Calculated properties

Formula	System	Functional	Remark	Mean optical permittivity
polar orthorhombic (Pca21) ZrO2 with Yb on 12.5% of the cation sites and compensating vacancies on 3.12% of the O sites	stress-free, one quasi-random Zr28Yb4O62 cell	r²SCAN+rVV10	not checked against measurements	4.88
P42/nmc-phase ZrO2 whose cation sites are 12.5% Ta and whose anion sites are 6.25% N	0 GPa, Zr28Ta4O60N4 quasirandom supercell, single configuration	r²SCAN	not checked against measurements	5.30
tetragonal P42/nmc HfO2 with Gd substituting 6.25% of the cation sites and charge-compensating vacancies on 1.56% of the O sites	on a (111) polar-phase template at 0% epitaxial strain, in its own energetically favored orientation, one Hf30Gd2O63 quasirandom configuration	r²SCAN	not checked against measurements; the tetragonal cell is distorted, and is tetragonal only on average	4.65
polar orthorhombic (Pca21) HfO2 with Sc on 6.25% of the cation sites and W on 3.12% of the cation sites	stress-free, one quasi-random Hf29Sc2WO64 cell	r²SCAN	not checked against measurements	4.78
polar orthorhombic (Pca21) ZrO2 with Al on 3.12% of the cation sites, Sc on 3.12% of the cation sites and compensating vacancies on 1.56% of the O sites	stress-free, one quasi-random Zr30AlScO63 cell	r²SCAN+rVV10	not checked against measurements	4.98
polar orthorhombic (Pca21) ZrO2 with Ta on 6.25% of the cation sites and N on 3.12% of the anion sites	stress-free, one quasi-random Zr30Ta2O62N2 cell	PBEsol	not checked against measurements	5.70
tetragonal (P42/nmc) ZrO2 with La on 3.12% of the cation sites and F on 1.56% of the anion sites	stress-free, one quasi-random Zr31LaO63F cell	HSE06	not checked against measurements	4.69
tetragonal (P42/nmc) HfO2 with Al on 12.5% of the cation sites, Ti on 6.25% of the cation sites and compensating vacancies on 3.12% of the O sites	stress-free, one quasi-random Hf26Al4Ti2O62 cell	LDA	not checked against measurements; the tetragonal cell is distorted, and is tetragonal only on average	5.03
tetragonal (P42/nmc) ZrO2 with Al on 6.25% of the cation sites, Si on 3.12% of the cation sites and compensating vacancies on 1.56% of the O sites	stress-free, one quasi-random Zr29Al2SiO63 cell	HSE06	not checked against measurements; the tetragonal cell is distorted, and is tetragonal only on average; the cell is held, and may deform if free	4.55
tetragonal (P42/nmc) Hf0.5Zr0.5O2 with Lu on 6.25% of the cation sites and compensating vacancies on 1.56% of the O sites	clamped to the polar phase's (111) plane at -2% biaxial strain, in its own lowest orientation, one quasi-random Hf15Zr15Lu2O63 cell	r²SCAN	not checked against measurements; the tetragonal cell is distorted, and is tetragonal only on average	4.80
Si-doped t-Hf0.5Zr0.5O2 (P42/nmc) with 6.25% cation substitution and 3.12% of O sites vacant, the vacancies left uncompensated	0 GPa, Hf15Zr15Si2O62 quasirandom supercell, single configuration	HSE06	not checked against measurements; the tetragonal cell is distorted, and is tetragonal only on average	4.76
HfO2:(Sc,Nb) in the polar Pca2₁ phase, on 12.5% and 12.5% of cation sites respectively	0 GPa, Hf24Sc4Nb4O64 quasirandom supercell, single configuration	PBEsol	not checked against measurements	5.41
tetragonal P42/nmc Hf0.5Zr0.5O2 with Al substituting 6.25% of the cation sites and charge-compensating vacancies on 1.56% of the O sites	on a (001) polar-phase template at -2% epitaxial strain, in its own energetically favored orientation, one Hf15Zr15Al2O63 quasirandom configuration	PBEsol	not checked against measurements	5.27
Si-doped Pca21 HfO2, 6.25% of cation sites, with (010)-layered dopants occupying adjacent cation planes in sequence	Hf30Si2O64 cell at its equilibrium lattice parameters	r²SCAN	not checked against measurements; the polar phase is strongly distorted	4.59
La,Al-codoped polar orthorhombic (Pca2_1) Hf0.5Zr0.5O2 with La on 3.12% and Al on 3.12% of the cation sites and compensating vacancies on 1.56% of the O sites	0 GPa, Hf15Zr15LaAlO63 quasirandom supercell, single configuration	HSE06	not checked against measurements	4.51
tetragonal P42/nmc Hf0.5Zr0.5O2 with Mg substituting 3.12% of the cation sites and charge-compensating vacancies on 1.56% of the O sites	on a (111) polar-phase template at +2% epitaxial strain, in its own energetically favored orientation, one Zr16Hf15MgO63 quasirandom configuration	r²SCAN+rVV10	not checked against measurements; the tetragonal cell is distorted, and is tetragonal only on average	4.81
Hf0.5Zr0.5O2:(Ba,Ta) in the polar Pca2₁ phase, on 6.25% and 12.5% of cation sites respectively	0 GPa, Hf13Zr13Ta4Ba2O64 quasirandom supercell, single configuration	PBEsol	not checked against measurements	5.44
tetragonal (P42/nmc) Hf0.25Zr0.75O2 with uncompensated vacancies on 1.56% of the O sites	stress-free, one quasi-random Zr24Hf8O63 cell	LDA	not checked against measurements	5.75
tetragonal (P42/nmc) HfO2	clamped to the polar phase's (111) plane at +1% biaxial strain, in its own lowest orientation	LDA	not checked against measurements	5.20
tetragonal (P42/nmc) Hf0.5Zr0.5O2 with Al on 3.12% of the cation sites, Y on 3.12% of the cation sites and compensating vacancies on 1.56% of the O sites	stress-free, one quasi-random Hf15Zr15AlYO63 cell	r²SCAN+rVV10	not checked against measurements; the tetragonal cell is distorted, and is tetragonal only on average	4.82
tetragonal P42/nmc phase of ZrO2 with Ga (6.25% of cation sites) and Sc (6.25% of cation sites), charge-balanced by vacancies on 3.12% of the O sublattice	0 GPa, Zr28Ga2Sc2O62 quasirandom supercell, single configuration	LDA	not checked against measurements	5.45
monoclinic (P21/c) HfO2 with La on 12.5% of the cation sites and compensating vacancies on 3.12% of the O sites	stress-free, one quasi-random Hf28La4O62 cell	PBEsol	not checked against measurements	4.89
Ge-doped tetragonal Hf0.5Zr0.5O2 (P42/nmc) with 6.25% of the cation sites substituted	on a (001) polar-phase template at -3% epitaxial strain, in its own energetically favored orientation, one Hf15Zr15Ge2O64 quasirandom configuration	r²SCAN	not checked against measurements; the tetragonal cell is distorted, and is tetragonal only on average	4.78
tetragonal (P42/nmc) HfO2 with Nd on 6.25% of the cation sites and compensating vacancies on 1.56% of the O sites	clamped to the polar phase's (111) plane at 0% biaxial strain, in its own lowest orientation, one quasi-random Hf30Nd2O63 cell	r²SCAN	not checked against measurements; the tetragonal cell is distorted, and is tetragonal only on average	4.68